Calculated properties

solid Hg(S2CNMe2)2 (molecular crystal, space group C2/c, 2 formula units per primitive cell) was studied in r2SCAN+rVV10//rev-vdW-DF2 (remark: the same calculation in rev-vdW-DF2 missed its lab check on differences between like compounds; melting and decomposition are ignored; the molecule's bonding changes as it leaves the crystal; a very soft mode may overstate the entropy and pressure), where its log10 of the vapor pressure in Pa (25 °C) equals -10.2, its log10 of the vapor pressure in Pa (175 °C) equals -0.6, its log10 of the vapor pressure in Pa (225 °C) equals 1.3, its log10 of the vapor pressure in Pa (275 °C) equals 2.9 and its sublimation temperature at a vapor pressure of 1 Torr equals 523 K. Within r2SCAN-D4//rev-vdW-DF2, solid Cr(C2HF2N)(CO)5 (C2HF2N has SMILES [C-]#[N+]C(F)F) (molecular solid, P-1, 2 f.u. per primitive cell) (remark: the same calculation in rev-vdW-DF2 missed its lab check on differences between like compounds; melting and decomposition are ignored; this method overstates metal-organics' vapor pressures, on average over tenfold; a very soft mode may overstate the entropy and pressure) is found to have a log10 of the vapor pressure in Pa (-75 °C) of -4.0, a log10 of the vapor pressure in Pa (-25 °C) of 0.7, a log10 of the vapor pressure in Pa (25 °C) of 3.8 and a sublimation temperature at a vapor pressure of 1 Torr of 268 K. solid Os(C6H8)(C6H6) (C6H8 has SMILES C1=CCCC=C1) (molecular crystal, P212121, Z = 4 (primitive cell), model packing from the Ru analogue, not an observed structure) was studied in r2SCAN-D4//rev-vdW-DF2 (remark: the same calculation in rev-vdW-DF2 missed its lab check on differences between like compounds; melting and decomposition are ignored; this method overstates metal-organics' vapor pressures, on average over tenfold), where its log10 of the vapor pressure in Pa (25 °C) equals 0.4, its log10 of the vapor pressure in Pa (50 °C) equals 1.6, its log10 of the vapor pressure in Pa (100 °C) equals 3.5, its log10 of the vapor pressure in Pa (150 °C) equals 4.9 and its sublimation temperature at a vapor pressure of 1 Torr equals 336 K. solid Dy(C5H5)2Cl (chain structure, space group P212121, 4 formula units per primitive cell) was studied in PBE0-D4//rev-vdW-DF2 (remark: the same calculation in rev-vdW-DF2 missed its lab check on differences between like compounds; melting and decomposition are ignored; this method overstates metal-organics' vapor pressures, on average over tenfold; a very soft mode may overstate the entropy and pressure), where its log10 of the vapor pressure in Pa (25 °C) equals -4.8, its log10 of the vapor pressure in Pa (175 °C) equals 2.7, its log10 of the vapor pressure in Pa (225 °C) equals 4.1, its log10 of the vapor pressure in Pa (275 °C) equals 5.3 and its sublimation temperature at a vapor pressure of 1 Torr equals 432 K. solid Pd(C8H5F3NO)2 (C8H5F3NO has SMILES [O-]C(=Cc1ccccn1)C(F)(F)F) (molecular solid, P-1, 2 f.u. per primitive cell) was studied in r2SCAN+rVV10//rev-vdW-DF2 (remark: the same calculation in rev-vdW-DF2 missed its lab check on differences between like compounds; melting and decomposition are ignored; a very soft mode may overstate the entropy and pressure), where its log10 of the vapor pressure in Pa (25 °C) equals -10.2, its log10 of the vapor pressure in Pa (150 °C) equals -1.8, its log10 of the vapor pressure in Pa (200 °C) equals 0.3, its log10 of the vapor pressure in Pa (250 °C) equals 1.9 and its sublimation temperature at a vapor pressure of 1 Torr equals 530 K. Within r2SCAN+rVV10//rev-vdW-DF2, solid Al(C5H7O3)3 (C5H7O3 has SMILES COC(=O)C=C(C)[O-]) (molecular solid, P-1, 2 f.u. per primitive cell) (remark: the same calculation in rev-vdW-DF2 missed its lab check on differences between like compounds; melting and decomposition are ignored) is found to have a log10 of the vapor pressure in Pa (25 °C) of -5.2, a log10 of the vapor pressure in Pa (75 °C) of -1.5, a log10 of the vapor pressure in Pa (125 °C) of 1.2 and a log10 of the vapor pressure in Pa (175 °C) of 3.3. solid Pt(C8H5F3NO)2 (C8H5F3NO has SMILES [O-]C(=Cc1ccccn1)C(F)(F)F) (molecular solid, P-1, 2 f.u. per primitive cell) was studied in r2SCAN-D4//rev-vdW-DF2 (remark: the same calculation in rev-vdW-DF2 missed its lab check on differences between like compounds; melting and decomposition are ignored; this method overstates metal-organics' vapor pressures, on average over tenfold), where its log10 of the vapor pressure in Pa (25 °C) equals -6.5, its log10 of the vapor pressure in Pa (150 °C) equals 0.6, its log10 of the vapor pressure in Pa (200 °C) equals 2.4, its log10 of the vapor pressure in Pa (250 °C) equals 3.9 and its sublimation temperature at a vapor pressure of 1 Torr equals 464 K. solid La2(C4H14NSi2)6 (C4H14NSi2 has SMILES C[SiH](C)[N-][SiH](C)C) (molecular solid, P-1, 2 f.u. per primitive cell) was studied in r2SCAN+rVV10//rev-vdW-DF2 (remark: the same calculation in rev-vdW-DF2 missed its lab check on differences between like compounds; melting and decomposition are ignored), where its log10 of the vapor pressure in Pa (25 °C) equals -6.7, its log10 of the vapor pressure in Pa (100 °C) equals -0.7, its log10 of the vapor pressure in Pa (150 °C) equals 2.0 and its log10 of the vapor pressure in Pa (200 °C) equals 4.2. Within r2SCAN-D4//rev-vdW-DF2, solid Pd(C8H8F6NO2)2 (C8H8F6NO2 has SMILES COCCN=C(C=C([O-])C(F)(F)F)C(F)(F)F) (molecular crystal, space group P-1, 2 formula units per primitive cell, an ordered model of a disordered crystal) (remark: the same calculation in rev-vdW-DF2 missed its lab check on differences between like compounds; melting and decomposition are ignored; this method overstates metal-organics' vapor pressures, on average over tenfold) is found to have a log10 of the vapor pressure in Pa (25 °C) of -3.7, a log10 of the vapor pressure in Pa (100 °C) of 0.8, a log10 of the vapor pressure in Pa (150 °C) of 2.9, a log10 of the vapor pressure in Pa (200 °C) of 4.6 and a sublimation temperature at a vapor pressure of 1 Torr of 402 K. solid Cr(C6H7N)(CO)3 (C6H7N has SMILES Nc1ccccc1) (molecular crystal, space group P-1, 2 formula units per primitive cell) was studied in r2SCAN-D4//rev-vdW-DF2 (remark: the same calculation in rev-vdW-DF2 missed its lab check on differences between like compounds; melting and decomposition are ignored; this method overstates metal-organics' vapor pressures, on average over tenfold), where its log10 of the vapor pressure in Pa (25 °C) equals -4.6, its log10 of the vapor pressure in Pa (125 °C) equals 0.6, its log10 of the vapor pressure in Pa (175 °C) equals 2.3, its log10 of the vapor pressure in Pa (225 °C) equals 3.6 and its sublimation temperature at a vapor pressure of 1 Torr equals 444 K. Within r2SCAN+rVV10//rev-vdW-DF2, crystalline Cu(CF3COCHCOCF3)2 (P-1 molecular crystal with 1 formula unit in the primitive unit cell) (remark: the same calculation in rev-vdW-DF2 missed its lab check on differences between like compounds; melting and decomposition are ignored; a very soft mode may overstate the entropy and pressure) is found to have a log10 of the vapor pressure in Pa (100 °C) of -0.5. solid Cu2(C6H6F9O3P)4(O2CCF3)2 (C6H6F9O3P has SMILES FC(F)(F)COP(OCC(F)(F)F)OCC(F)(F)F) (molecular solid, space group P21/c, 2 f.u. per primitive cell, ordered approximation to the disordered crystal) was studied in rev-vdW-DF2 (remark: this method missed its lab check on differences between like compounds; melting and decomposition are ignored; this method overstates metal-organics' vapor pressures, on average over tenfold; a very soft mode may overstate the entropy and pressure; this functional's sublimation energies depend on the pseudopotentials), where its log10 of the vapor pressure in Pa (25 °C) equals -9.0, its log10 of the vapor pressure in Pa (150 °C) equals 0.1, its log10 of the vapor pressure in Pa (200 °C) equals 2.4, its log10 of the vapor pressure in Pa (250 °C) equals 4.3 and its sublimation temperature at a vapor pressure of 1 Torr equals 468 K. Within r2SCAN+rVV10//rev-vdW-DF2, solid Rh(C6H8)(C5H4Me) (C6H8 has SMILES C1=CCCC=C1) (molecular solid in P21/c, primitive cell of 4 formula units, assumed to pack like the corresponding iridium compound) (remark: the same calculation in rev-vdW-DF2 missed its lab check on differences between like compounds; melting and decomposition are ignored) is found to have a log10 of the vapor pressure in Pa (25 °C) of -1.0, a log10 of the vapor pressure in Pa (75 °C) of 1.5, a log10 of the vapor pressure in Pa (125 °C) of 3.4 and a sublimation temperature at a vapor pressure of 1 Torr of 363 K. solid-phase Be<sub>4</sub>(NO<sub>3</sub>)<sub>6</sub>O (crystalline molecular solid of P3 symmetry, 3 formula units per primitive unit cell) was studied in rev-vdW-DF2 (remark: this method missed its lab check on differences between like compounds; melting and decomposition are ignored; this functional's sublimation energies depend on the pseudopotentials), where its log10 of the vapor pressure in Pa (25 °C) equals -2.4, its log10 of the vapor pressure in Pa (75 °C) equals 0.5, its log10 of the vapor pressure in Pa (125 °C) equals 2.6, its log10 of the vapor pressure in Pa (175 °C) equals 4.2 and its sublimation temperature at a vapor pressure of 1 Torr equals 386 K. Within rev-vdW-DF2, solid Lu(C2H12B2N)3(thf) (C2H12B2N has SMILES [BH3-][N+]([BH3-])(C)C) (molecular solid, P21/c, 4 f.u. per primitive cell) (remark: this method missed its lab check on differences between like compounds; melting and decomposition are ignored; this method overstates metal-organics' vapor pressures, on average over tenfold; this functional's sublimation energies depend on the pseudopotentials) is found to have a log10 of the vapor pressure in Pa (25 °C) of -9.5, a log10 of the vapor pressure in Pa (200 °C) of 0.5, a log10 of the vapor pressure in Pa (250 °C) of 2.1, a log10 of the vapor pressure in Pa (300 °C) of 3.5 and a sublimation temperature at a vapor pressure of 1 Torr of 523 K. Within r2SCAN+rVV10//rev-vdW-DF2, Ti(C<sub>12</sub>H<sub>23</sub>P)<sub>2</sub>Cl<sub>4</sub> in the solid state (where C<sub>12</sub>H<sub>23</sub>P has the SMILES string C<sub>1</sub>CCC(PC<sub>2</sub>CCCCC<sub>2</sub>)CC<sub>1</sub>) (molecular solid, P21/c, 2 f.u. per primitive cell) (remark: the same calculation in rev-vdW-DF2 missed its lab check on differences between like compounds; melting and decomposition are ignored) is found to have a log10 of the vapor pressure in Pa (25 °C) of -15.8, a log10 of the vapor pressure in Pa (275 °C) of 0.7, a log10 of the vapor pressure in Pa (325 °C) of 2.3, a log10 of the vapor pressure in Pa (375 °C) of 3.7 and a sublimation temperature at a vapor pressure of 1 Torr of 592 K. solid-phase Fe(C<sub>7</sub>H<sub>4</sub>F<sub>6</sub>P)<sub>2</sub> (molecular solid, C2/c, 2 f.u. per primitive cell) was studied in r2SCAN+rVV10//rev-vdW-DF2 (remark: the same calculation in rev-vdW-DF2 missed its lab check on differences between like compounds; melting and decomposition are ignored), where its log10 of the vapor pressure in Pa (25 °C) equals -4.7, its log10 of the vapor pressure in Pa (50 °C) equals -3.0, its log10 of the vapor pressure in Pa (100 °C) equals -0.3, its log10 of the vapor pressure in Pa (150 °C) equals 1.8 and its sublimation temperature at a vapor pressure of 1 Torr equals 433 K. Within PBE0-D4//rev-vdW-DF2, solid Mg2(C9H20NSi)4 (C9H20NSi has SMILES C[Si](C)(C)[N-]C1CCCCC1) (P-1 molecular crystal with 1 formula unit in the primitive unit cell) (remark: the same calculation in rev-vdW-DF2 missed its lab check on differences between like compounds; melting and decomposition are ignored; this method overstates metal-organics' vapor pressures, on average over tenfold; a very soft mode may overstate the entropy and pressure) is found to have a log10 of the vapor pressure in Pa (25 °C) of -9.8, a log10 of the vapor pressure in Pa (225 °C) of 2.4, a log10 of the vapor pressure in Pa (275 °C) of 4.1, a log10 of the vapor pressure in Pa (325 °C) of 5.5 and a sublimation temperature at a vapor pressure of 1 Torr of 491 K. Within PBE0-D4//rev-vdW-DF2, solid Fe2(C2H4OSe2)(CO)6 (C2H4OSe2 has SMILES [Se-]COC[Se-]) (molecular crystal, space group P21, 2 formula units per primitive cell, an ordered model of a disordered crystal) (remark: the same calculation in rev-vdW-DF2 missed its lab check on differences between like compounds; melting and decomposition are ignored; this method overstates metal-organics' vapor pressures, on average over tenfold) is found to have a log10 of the vapor pressure in Pa (25 °C) of -0.3, a log10 of the vapor pressure in Pa (75 °C) of 2.2, a log10 of the vapor pressure in Pa (125 °C) of 4.1 and a sublimation temperature at a vapor pressure of 1 Torr of 346 K. solid Ga2(C5H9O2)2(C4H9)4 (C5H9O2 has SMILES [O-]CC1CCCO1, C4H9 has SMILES [CH2-]C(C)C) (molecular crystal, space group P-1, 1 formula unit per primitive cell, hypothetical packing copied from the Al analogue) was studied in r2SCAN+rVV10//rev-vdW-DF2 (remark: the same calculation in rev-vdW-DF2 missed its lab check on differences between like compounds; melting and decomposition are ignored), where its log10 of the vapor pressure in Pa (25 °C) equals -9.2, its log10 of the vapor pressure in Pa (150 °C) equals -0.4, its log10 of the vapor pressure in Pa (200 °C) equals 1.8, its log10 of the vapor pressure in Pa (250 °C) equals 3.5 and its sublimation temperature at a vapor pressure of 1 Torr equals 483 K.